Crystal & Symmetry & Case & Functional & Remark & Result \\
\hline
B3 Ir2 & P6$_3$/mmc & - & DFT (LDA) & - & volume 10 Å³/atom \\
C2 Si1 Ti1 & P$\bar{4}$m2 & under uniaxial strain of +2.4% in the [100] direction & N12-SX & - & theoretical smallest direct gap 1.884 eV \\
Al1 P1 & I4mm & - & DFT (LDA) & - & density of states within about 0.2 eV of the Fermi level 0.302 states/eV per atom; mean Fermi velocity 6.713 10⁵ m/s \\
CsPbI3 & R-3c & - & DFT-HSE06 & - & theoretical band gap 2.3 eV \\
Fe2As2O7 & C2/m & - & mTASK & - & density of states within about 0.4 eV of the Fermi level 0.142 states/eV per atom; spin polarisation near the Fermi level -92.38 %; largest spin moment on one atom 3.793 μB \\
Al1 Co3 Mn2 & Cmmm & +2.25% equibiaxial strain in (100), other strain components zero & DFT-PBEsol & - & lowest optical phonon at the zone centre (negative if imaginary) 142.4 cm⁻¹ \\
ordered Cd$_{0.4}$Zn$_{0.6}$S$_{0.2}$Te$_{0.8}$ & R3m & - & PET-MAD-S 1.6 (machine-learned potential) & - & shear modulus (Hill average) 18.60 GPa; Young's modulus (Hill average) 49.06 GPa; elastic constant C11 69.71 GPa; elastic constant C12 30.59 GPa; elastic constant C13 29.33 GPa; elastic constant C33 91.07 GPa \\
C2 Ge1 Zr1 & P3m1 & - & DFT-r2SCAN & doubtful & mean electron effective mass 0.35 m_e \\
Al9 Cu2 Sr1 & P6/mmm & - & DFT-PBEsol & without LO-TO splitting & highest zone-center phonon frequency 433 cm-1 \\
Ru1 W1 & Cmmm & - & DFT-r2SCAN & - & volume 15 Å³/atom \\
AlSbF6 & C2/m & - & DFT-PBEsol & - & formation energy -2.9 eV/atom \\
ordered Zn$_{0.25}$Hg$_{0.75}$Te & R3m & fixed ZnCd$_3$Te$_4$ cell & DFT-HSE06 & - & theoretical smallest direct gap 0.276 eV \\